DFT results

Q: What does r2SCAN+D3(BJ) give for Hf2TiSnTe5S3 in Pm, monoclinic?
A: The calculated band gap is 0.00 eV.

Task: estimate the r²SCAN result for the (110) facet of HfCu2 in I4/mmm, tetragonal (4.6 Å slab).
Answer: calculated band gap 0.00 eV

Q: What does GW (G₀W₀@r2SCAN) give for HfW2O8 in C2/m, monoclinic?
A: The calculated band gap is 5.85 eV.

Task: estimate the HSEsol result for ordered Cs0.25Rb0.25K0.5CaSb in I4mm, tetragonal.
Answer: calculated band gap 2.00 eV